First-principles data

Task: estimate the DFT-HSE06 result for silicon at the oxygen position in cubic yttrium oxide (remark: an unsure finite-size correction; a charge may not be stable; the host's gap may be too narrow).
Answer: (6+/5+) charge transition level above the VBM 2.10 eV and (6+/5+) charge transition level below the CBM 3.55 eV

Q: What does DFT-r2SCAN give for Se on O's site in α-quartz SiO2 [P3221] (net spin 1 μB at charge -1 and 0 μB at charge -2, in a metastable form at charge -1) (remark: one charge is never the lowest (negative U); this method missed its lab check)?
A: The (1-/2-) charge transition level above the VBM is 4.50 eV and the (1-/2-) charge transition level below the CBM is 2.11 eV.

Q: What does HISS give for beryllium at the carbon position in 4H-silicon carbide [P6<sub>3</sub>mc] (at the k site of C, total magnetic moment 1 μ_B for q = -1 and 0 μ_B for q = -2) (remark: the same atoms are lower as another defect; this method missed its lab check)?
A: The (1-/2-) charge transition level above the VBM is 2.57 eV and the (1-/2-) charge transition level below the CBM is 1.11 eV.
As measured, SiC (6H, P63mc) has a defect level above the valence band of 0.6 eV (for Be, acceptor, second level, thermal ionisation) and a defect level above the valence band of 600 meV (for Be, 300 to 1000 K, acceptor, second of two levels, Hall data).

Q: What does DFT-HSE06 give for the complex formed by fluorine at the oxygen position and an interstitial hydrogen atom in baddeleyite-type hafnium oxide (lowest-energy configuration for each charge state) (remark: the pair may not be bound; not checked against measurements)?
A: The (2+/0) charge transition level above the VBM is 3.77 eV, the pressure coefficient of ε(+2/0) − E<sub>V</sub> is 0 meV/GPa and the pressure derivative of the (+2/0) level depth below the conduction-band minimum is 1 meV/GPa.